Simulation summary

4H-silicon carbide, Al_C defect, C(k) site, total magnetization 2 μ_B (q = +3) and 1 μ_B (q = +2) | HISS (remark: the spin is unsure; the same atoms are lower as another defect; this method missed its lab check) | transition level above valence band (+3/+2) 0.90 eV | transition level below conduction band (+3/+2) 2.78 eV
monoclinic hafnia, Sr_Hf-S_O associate, minimum-energy configuration at every charge state | r2SCAN (remark: its two charges lie on unlike sites or axes; not checked against measurements) | transition level above valence band (0/-2) 1.82 eV | pressure coefficient of the transition level's height above the valence band (0/-2) 7 meV/GPa | pressure coefficient of the transition level's depth below the conduction band (0/-2) -1 meV/GPa